DFT results

| Crystal | Space group | Case | Functional | Remark | Result |
|---|---|---|---|---|---|
| C₁₀H₈Cl₂CuI₂N₂ | No. 2 | under uniaxial strain of +1% in the [100] direction | optB88-vdW | doubtful | CBM effective mass 3.15 mₑ |
| scandium nickel oxide ScNi₇O₁₂ | No. 204 | - | DFT-PBEsol | - | density of states within about 0.4 eV of the Fermi energy 0.698 states/eV per atom; highest spin magnetic moment among all atomic sites 0.013 μB |
| intermetallic YCu₂Al₃ | No. 191 | - | DFT-PBEsol | - | calculated E_gap 0.00 eV |
| ScBN2 | C2/m | +1% uniaxial strain along [100] | PET-OMat-S (machine-learned potential) | - | average volume per atom 9.4 A^3/atom |